{"compound": "orthorhombic CdCaBaSb2", "space_group": "Cmc21", "method": "DFT-HSE06", "cell parameter a [Å]": 4.757, "length of lattice vector b [Å]": 18.80, "c-axis lattice parameter [Å]": 7.474, "mass per unit volume [g/cc]": 5.300, "average nearest-neighbor distance ⟨d_NN⟩ [Å]": 3.073, "minimum distance between any two atoms [Å]": 2.867}
{"compound": "HfZrCoSi2", "space_group": "C2/m", "method": "DFT-r2SCAN", "cell parameter a [Å]": 9.842, "length of lattice vector b [Å]": 3.853, "c-axis lattice parameter [Å]": 9.369, "mass per unit volume [g/cc]": 8.190, "average nearest-neighbor distance ⟨d_NN⟩ [Å]": 2.451, "angle β between the conventional lattice vectors a and c [°]": 118.5}
{"compound": "Ag3Au8", "system": "(100)-oriented film, parent-cubic {510} orientation, with a thickness of about 13 Å", "method": "DFT-PBEsol", "cell parameter a [Å]": 4.059, "length of lattice vector b [Å]": 10.39, "average nearest-neighbor distance ⟨d_NN⟩ [Å]": 2.821, "vertical distance between the top and bottom atoms [Å]": 12.36}
{"compound": "monoclinic Hg3Se2Te", "space_group": "Cc", "method": "DFT-r2SCAN", "cell parameter a [Å]": 7.716, "length of lattice vector b [Å]": 13.43, "c-axis lattice parameter [Å]": 7.711}